According to r2SCAN, orthorhombic In3PSbAs (Pmm2) has a mean nearest-neighbour (NN) distance of antimony for a coordination number of 4 of 2.807 Å.
At the PBEsol level, a sheet of HfSSe (P3m1) (2 layers) shows a calculated bandgap energy of 0.66 eV.
At the PBEsol level, the neutral point defect V_O (next to 3 Ga) in rhombohedral AlGaMgO4 (R3m) (simulation box of 28 atoms) shows a mean radial displacement of the defect's first coordination shell (positive outward) of -0.168 Å and a largest displacement of a host atom of 0.168 Å.
At the PBE level, a thin (10-11)-oriented layer of aluminum diboride (around 12 angstroms thick, outermost aluminum swapped out for magnesium) shows a work function φ of 3.93 eV.
According to vdW-DF-cx, monoclinic ordered W0.5Mo0.5S2 (C2/m) has a mean atomic volume of 17.6 A^3/atom.
At the PBE level, trigonal GeSiCSn (11-20) (P3m1) (film 3.7 angstroms in thickness) shows an electron affinity of 3.93 eV.
According to HSE06@PBE, the (001) surface of rock-salt NaF (Fm-3m) (11.6 Å film) has a calculated smallest direct gap of 7.756 eV. In the lab, bulk NaF (Fm-3m) shows a band gap of 11.0 eV.
At the PBEsol level, wurtzite beryllium oxide (10-10) (P6_3mc) (film 9.3 angstroms in thickness) shows an electron affinity of 1.39 eV. Experiment gives BeO (P63mc) an electron affinity of 1.5 eV.